## Sr-Au-Zn compound SrAuZn3 [Fmm2]
LDA results
mean density of states in a window of roughly ±0.4 eV centred on E_F: 0.477 states/eV per atom

## TaNbPt2Pd8 [C2/m]
rev-vdW-DF2 results
mean density of states in a window of roughly ±0.4 eV centred on E_F: 0.667 states/eV per atom

## In-Sc-Ti-Ag compound In2Sc5TiAg4 [I4/mmm]
HISS results
mean density of states in a window of roughly ±0.4 eV centred on E_F: 0.430 states/eV per atom
degree of spin polarisation around E_F: 4.43 %
largest local magnetic moment (spin contribution): 1.753 Bohr magnetons

## vanadium tin carbide (V3SnC2) [P63/mmc], constrained to the V3AlC2 lattice
r²SCAN results
mean density of states in a window of roughly ±0.4 eV centred on E_F: 0.680 states/eV per atom

## Ba-Pt-Au compound BaPt4Au [P-6m2]
GGA-PBEsol results
mean density of states in a window of roughly ±0.4 eV centred on E_F: 0.663 states/eV per atom
isotropic shear modulus μ (Hill approximation): 69.26 GPa
Young's modulus (Voigt–Reuss–Hill average): 181.7 GPa
frequency of the highest optical mode at Γ in the computed cell: 201.7 cm⁻¹
ΔE_mix vs. P6/mmm BaPt5 and P6/mmm BaAu5: -5.724 meV atom⁻¹
Poisson's ratio (Hill): 0.312

## Zr4Si3Ge5 [Cm]
BEEF-vdW results
mean density of states in a window of roughly ±0.4 eV centred on E_F: 0.318 states/eV per atom
ΔE_mix vs. Cmcm ZrSi2 and Cmcm ZrGe2: 22.83 meV atom⁻¹

## manganese zinc oxide (Mn3ZnO4) [P-43m]
r2SCAN+rVV10 results
remark: not the ground state
mean density of states in a window of roughly ±0.4 eV centred on E_F: 0.148 states/eV per atom
degree of spin polarisation around E_F: 98.57 %
largest local magnetic moment (spin contribution): 4.207 Bohr magnetons
ΔE_mix vs. F-43m ZnO and F-43m MnO: -10.23 meV atom⁻¹

## Zr-Pt-Ga compound ZrPtGa2 [Cmcm]
WC results
mean density of states in a window of roughly ±0.4 eV centred on E_F: 0.422 states/eV per atom

## Nb-Bi compound Nb5Bi [Cmmm]
WC results
mean density of states in a window of roughly ±0.4 eV centred on E_F: 0.832 states/eV per atom

## NbWMoMn [Imm2]
TM results
mean density of states in a window of roughly ±0.4 eV centred on E_F: 0.504 states/eV per atom

## InB5P3Sb3 [P3m1]
LDA results
mean density of states in a window of roughly ±0.4 eV centred on E_F: 0.154 states/eV per atom

## calcium lanthanum iron carbide (CaLa3Fe4C4) [I4mm]
r²SCAN results
mean density of states in a window of roughly ±0.4 eV centred on E_F: 0.890 states/eV per atom
frequency of the highest optical mode at Γ in the computed cell: 583.8 cm⁻¹
ΔE_mix vs. P4/nmm CaFeC and P4/nmm LaFeC: 5.965 meV atom⁻¹